Simulation summary

With r²SCAN ΔSCF on r²SCAN+rVV10 geometries, we obtain for an N atom (bonded to 2 H and C, and to La of the surface; donating 2 H bonds to O) of intact adsorbed aniline on (0001) face of hexagonal-phase La2O3 after hydroxylation, with OH at an areal density of 10.0 nm⁻² (0.83 nm⁻² coverage) (remark: not checked against measurements; one of several forms of this termination; the surface is metastable, as it has a lower form; a bond of the surface opens) an initial-state part of the N 1s shift (relative to N bonded to 2 H and C in gaseous aniline) of -0.44 eV. With r²SCAN ΔSCF on r²SCAN+rVV10 geometries, we obtain for an N atom (bonded to N and O) of intact adsorbed N2O on bare monoclinic HfO2(001) (coverage 0.95 per nm²) (remark: not checked against measurements; the surface is metastable, as it has a lower form) an initial-state part of the N 1s shift (relative to N bonded to N and O in gaseous N2O) of -2.40 eV. With r²SCAN ΔSCF on r²SCAN+rVV10 geometries, we obtain for an N atom (in C4H13N2Si; bonded to 2 C and Si, and to Ti of the surface) of the adsorbed product of the step SiH(NMe2)3 → SiH(NMe2)2* + NMe2* on clean (100) surface of TiN (0.86 nm⁻² coverage) (remark: not checked against measurements; the program warned about the relaxation's electronic state; the product may have lower forms) an initial-state part of the N 1s shift (relative to N bonded to 2 C and Si in gaseous SiH(NMe2)3, after adding the adsorbate-free surface's work function) of 0.47 eV. Calculations on an N atom (bonded to 2 C, and to Ga of the surface) of intact adsorbed pyridine on clean (10-10) surface of GaN (1.01 nm⁻² coverage) with r²SCAN ΔSCF on r²SCAN+rVV10 geometries (remark: not checked against measurements) yield an initial-state part of the N 1s shift (relative to N bonded to 2 C in gaseous pyridine) of 2.72 eV. With r²SCAN ΔSCF on r²SCAN+rVV10 geometries, we obtain for an N atom (bonded to 2 C and Ti; one of 2 alike) of intact adsorbed Ti(NMe2)4 on Al(111) (clean surface) (0.91 nm⁻² coverage) (remark: not checked against measurements; partly dissociated, with a bond stretched by over 18%) an initial-state part of the N 1s shift (relative to N bonded to 2 C and Ti in gaseous Ti(NMe2)4, after adding the adsorbate-free surface's work function) of 1.55 eV.